Calculated properties

CdHgC₄N₄S₄ (I-4), uniaxial [100] strain of +3%
functional: r2SCAN meta-GGA
density: 3.139 g/cm^3
mean nearest-neighbour (NN) spacing: 1.476 angstrom
smallest first-neighbour distance of nitrogen: 1.166 angstrom
longest N bond length in the first coordination shell: 1.167 angstrom
lab value: unstrained CdHgC4N4S4 (I-4): density 3.25 g/cm³ (calculated from X-ray cell)

InCo₇ (Fm-3m), lattice parameters set to Rh₇In values
functional: PET-OMat-S (machine-learned potential)
remark: without LO-TO splitting
maximum zone-center phonon frequency (no LO-TO splitting): 192 1/cm

Hf2Nb2C3N (Pmmm)
functional: BEEF-vdW
formation energy: -1.0 eV per atom

GaCu₅ (Cmmm), (001) in-plane biaxial strain of +2%
functional: HSEsol
atomic volume: 12 Å³ per atom

AsSeCl (P3m1)
functional: DFT-LDA
min. optical phonon freq. at Γ (imag. as negative): 120.1 1/cm

SnMn₂Se₄ (Cmmm), lattice parameters set to Mn₂SnS₄ values
functional: AM05
N(E) within ~0.2 eV of EF: 0.258 states/eV per atom
maximum local spin moment: 3.912 μ_B

NbTa₂Mo₃C₆ (P-3m1)
functional: rSCAN
atomic volume: 11 Å³ per atom

Cu2HfSTe2 (C2/m)
functional: PET-OMat-S (machine-learned potential)
atomic volume: 23 Å³ per atom

CuSbS (Pmn2₁)
functional: DFT (PBEsol)
bulk elastic modulus: 86 GPa

Cd₂Ag₂Sr₃P₄ (P-3m1)
functional: r2SCAN meta-GGA
atomic volume: 24 Å³ per atom

BiSb₃Se₂Te₄ (Pm)
functional: r2SCAN+rVV10
remark: doubtful: the gap is so narrow that the bands may be inverted
hole effective mass (harmonic mean over directions): 0.116 m₀

Ba₃SeO₆ (R-3)
functional: MACE-MPA-0+D3(BJ) (machine-learned potential)
single-crystal elastic constant C44: 30.76 GPa
Poisson's ratio (Hill): 0.390
vL (polycrystal): 4.542 km/s
polycrystalline transverse sound velocity: 1.929 km/s
Debye temperature from elastic wave velocities: 256.9 K

Ni₂Y₂GeSi (P-6m2), lattice parameters set to La₂Ni₂GeSi values
functional: DFT (PBEsol)
mean nearest-neighbour (NN) spacing: 2.605 angstrom
average Y-site bond length (12 nearest neighbors): 3.165 angstrom

Zr₂VSe₃S₃ (P1)
functional: HSE06+D3(BJ)
formation energy: -1.4 eV per atom

C15 V₂Ta, uniaxial [110] strain of -2%
functional: r2SCAN+SOC
calculated band gap: 0.0 eV
lab value: unstrained V2Ta (C-15, Fd-3m): band gap 0 eV (a metal, no gap)

Cd2HgZn2S5 (R3m)
functional: HSE06 hybrid DFT
conduction-band effective mass: 0.16 m₀